First-principles data

compound	space group	system	theory	remark	result
LaMn7O12	#204	pressurized to 2 GPa	DFT (PBEsol)	-	calculated band gap 0.0 eV
TaRu2RhAl2	#99	-	hybrid DFT (HSE06)	-	calculated band gap 0.0 eV
Mg4Ta2Pd3Ir3	#123	-	DFT (PBEsol)	-	DOS near EF (about ±0.4 eV) 0.525 states/eV per atom; VRH shear modulus G 66.75 GPa; polycrystalline Young's modulus (Hill) 173.7 GPa; single-crystal elastic constant C11 237.2 GPa; single-crystal elastic constant C12 82.63 GPa; single-crystal elastic constant C13 126.3 GPa
KRbNaHoF6	#131	-	B3LYP	doubtful: it includes the strain energy of another functional's geometry	energy relative to the F-43m ordering 56.31 meV/atom
MgSc5Mn3Ni3	#44	-	HSE12s	-	DOS near EF (about ±0.4 eV) 0.337 states/eV per atom; spin polarisation in the vicinity of the Fermi level 57.34 %; largest local spin magnetic moment μ_spin 4.483 μ_B
Mn4SiC2As	#187	-	PET-OMat-S (machine-learned potential)	not the ground state	V/N 11 Å³/atom
HfZrI4Cl2	#5	(001) biaxial strain, ε = +1%	optB88-vdW	doubtful	DOS near EF (about ±0.2 eV) 0.501 states/eV per atom
MnZn	#123	-	RPA@PBEsol	doubtful: it includes the strain energy of another functional's geometry	formation energy 0.0 eV/atom